DFT results

We ran r2SCAN meta-GGA on In substituting for Al at the (211) twin boundary in θ-CuAl₂ (lowest-energy site, one solute atom per 0.74 nm²) and found that its shortest In-Cu distance from the solute is 2.61 Å, its shortest In-Al distance from the solute is 2.81 Å, its Bader charge of the In solute is -0.17 e and its Voronoi volume of the In solute is 17.9 Å³.